Calculated properties

Compound; Symmetry; System; Theory; Remark; Specific surface energy [J m-2]
Pt4Ag5; I4/mmm; (100) surface, 8.5 Å film; DFT-PBEsol; -; 1.58
D019 SnTi3(10-10) slab; -; 15.2 Å film; HSEsol; doubtful: it includes the strain energy of another functional's geometry; 1.88
InAu2Lu2(100) slab; #127; 11.6 Å film; DFT-r2SCAN; -; 1.44
MgLaSi2; I41/amd; (110) surface, 4.5 Å film; DFT-r2SCAN; -; 1.07
AlMnV4(110) slab; #123; 8.4 Å film; DFT-PBEsol; -; 2.51
Sc5Ru4Ga; P4/mmm; (110) surface, 9.1 Å film; vdW-DF2; doubtful: it includes the strain energy of another functional's geometry; 1.47
ZnCrZr2(110) slab; #123; 9.2 Å film; r2SCAN+rVV10; doubtful: the reference from which the result counts may be unsound; 1.58
IrKS2(11-20) slab; #164; 3.7 Å film; r2SCAN+SOC; doubtful: it includes the strain energy of another functional's geometry; 0.74
CrMg2SrN4(010) slab; #31; 11.2 Å film; HISS; doubtful: it includes the strain energy of another functional's geometry; 1.11
PrNaS2(11-20) slab; #166; 6.1 Å film; MACE-MPA-0 (machine-learned potential); -; 0.84
In2Te(110) slab; #12; 8.2 Å film; DFT-r2SCAN; doubtful: it includes the strain energy of another functional's geometry; 0.14
SrCoAsO6; P312; (11-20) surface, 7.3 Å film; DFT-r2SCAN; -; 0.80